Simulation summary

[r²SCAN+rVV10] ScF3(100) surface at its five-coordinated site, ligand transfer F* + SiCl2(CH3)2 → Cl* + SiFCl(CH3)2, which hands Cl to a top Sc atom (originally bonded to 5 F), in-plane supercell area: 1.62 nm2: length of the Cl–Sc bond formed in the reaction, in the product geometry = 2.66 angstrom